formula, case, functional, intrinsic atomic orbital partial charge on gallium [e], mean intrinsic atomic orbital charge per pyrazole ligand [e], average IAO charge per water ligand [e], net charge of the coordinated OH group in the intrinsic atomic orbital basis [e], max q_IAO(H) [e]
aqueous species Ga(C₃H₄N₂)₂(OH)(H₂O)₃²⁺, "octahedral, singlet, ligand bound by 2 ring N, protonated at ring N ×2; ligand, in any protonation state: pyrazole", ωB97M-V/SMD//B3LYP-D4 with no outer waters, 1.27, 0.31, 0.22, -0.56, 0.447